| formula | symmetry | system | method | result |
|---|---|---|---|---|
| Ru3NiSi2 | P-4m2 | - | SCAN+rVV10 | density of states within about 0.2 eV of the Fermi energy 0.958 states/eV per atom |
| SrNiSi | P4/nmm | +1% biaxial strain in the (001) plane | DFT (PBEsol) | density of states within about 0.2 eV of the Fermi energy 0.628 states/eV per atom; E_strain 1.306 meV/atom; average in-plane stress (σxx + σyy)/2 (tensile > 0) 0.729 GPa |